## gaseous Si(CH2SiMe3)F3, name: trifluoro(trimethylsilylmethyl)silane
G0W0@ωB97X-D3(BJ)//ωB97X-D3(BJ) results
negative of the energy of occupied level 1 relative to vacuum, counted from the highest, degenerate levels grouped: 11.2 eV
negative of the energy of occupied level 2 relative to vacuum, counted from the highest, degenerate levels grouped: 11.4 eV
negative of the energy of occupied level 3 relative to vacuum, counted from the highest, degenerate levels grouped: 13.2 eV
negative of the energy of occupied level 4 relative to vacuum, counted from the highest, degenerate levels grouped: 13.9 eV
negative of the energy of occupied level 5 relative to vacuum, counted from the highest, degenerate levels grouped: 14.2 eV
negative of the energy of occupied level 6 relative to vacuum, counted from the highest, degenerate levels grouped: 14.5 eV

## baddeleyite-type HfO2, O vacancy next to W incorporated on the Hf sublattice (V_O–W_Hf), charge +1, spin 1/2, on the O site with 4 Hf at a mean 2.20 Å, about C1 symmetry, nucleus: Hf with 6 O at 2.03 to 2.25 Å, 3.38 Å from the atom with the most spin
DD-PBE0 on HSE06 geometries results
atomic spin population (Voronoi partitioning): -0.016 electrons